Calculated properties

compound	space group	functional	remark	result	measured
Na3LiCl4	P-43m	PBE	-	average high-frequency dielectric constant 2.162; zero-frequency electronic refractive index (directional average) 1.470; birefringence (n_e − n_o) 0.000	-
Cs2AgSbCl6 double perovskite	No. 225	PBE	-	average high-frequency dielectric constant 4.690; zero-frequency electronic refractive index (directional average) 2.166; birefringence (n_e − n_o) 0.000	-
In2ScAlN4	P2/m	PBE	doubtful	average high-frequency dielectric constant 9.005; zero-frequency electronic refractive index (directional average) 3.001	-
HfZr2Si3N8	Pm	PBEsol	-	average high-frequency dielectric constant 6.323; zero-frequency electronic refractive index (directional average) 2.514	-
NaLi3F4	Pm-3m	PBEsol	-	average high-frequency dielectric constant 2.023; zero-frequency electronic refractive index (directional average) 1.422; birefringence (n_e − n_o) 0.000	-
Ca2F3Cl	No. 160	PBEsol	-	average high-frequency dielectric constant 2.538	-
AlB3N4	No. 215	PBE	-	average high-frequency dielectric constant 4.643	-
KAgAlF5	No. 47	PBEsol	-	average high-frequency dielectric constant 2.196; zero-frequency electronic refractive index (directional average) 1.482	-
Rb2HfF6	P-3m1	PBE	-	average high-frequency dielectric constant 2.119; zero-frequency electronic refractive index (directional average) 1.456; birefringence (n_e − n_o) -0.015	-
ordered Hf0.5Ti0.5O2	No. 141	LDA	-	average high-frequency dielectric constant 5.045	-
SnGeSi2O8	C2	PBEsol	-	average high-frequency dielectric constant 2.714; zero-frequency electronic refractive index (directional average) 1.647	-
Li3AlGa2O6	C2/m	PBEsol	-	average high-frequency dielectric constant 4.217	-
SiO2	P1	PBEsol	-	average high-frequency dielectric constant 2.060; zero-frequency electronic refractive index (directional average) 1.435	SiO2 (amorphous): electronic permittivity 2.13 (293 K, square of refractive index); SiO2 (amorphous, fused quartz): refractive index 1.47 (approximate)
vacancy-ordered double perovskite Rb2TeBr6	Fm-3m	PBE+D3(BJ)	-	average high-frequency dielectric constant 3.738; zero-frequency electronic refractive index (directional average) 1.933; birefringence (n_e − n_o) 0.000	-
NaInS2	R-3m	PBEsol	-	average high-frequency dielectric constant 6.009; zero-frequency electronic refractive index (directional average) 2.451	-
GeSi2N4	Pm	PBE	-	average high-frequency dielectric constant 4.552; zero-frequency electronic refractive index (directional average) 2.134	-